DFT results

Q: What does MS0 give for tetragonal MgHf$_{4}$N$_{5}$ (I4/m) (+1.5% uniaxial strain along [001])?
A: The density of electronic states g(E) within roughly 0.2 eV on either side of the Fermi level is 0.204 states/eV per atom.

Q: What does DFT-r2SCAN give for tetragonal V$_{2}$Fe (I4/mmm) (remark: doubtful)?
A: The density ρ is 6.941 g/cm³, the mean nearest-neighbour distance is 2.519 Å, the lattice constant a is 2.916 Å, the unit-cell parameter c is 8.878 Å and the mean distance d$_{avg}$ of the 8 nearest atoms from the Fe site is 2.519 Å.

Task: estimate the PET-MAD-S 1.6 (machine-learned potential) result for tetragonal NaAgZn$_{2}$F$_{6}$ (P4/mmm).
Answer: wavenumber of the lowest-lying optical phonon at the Brillouin zone centre (negative if imaginary) -86.71 cm-1

Task: estimate the r2SCAN+D3(BJ) result for monoclinic C$_{7}$H$_{4}$BrNSe (P2$_{1}$).
Answer: electron band mass 2.08 m_0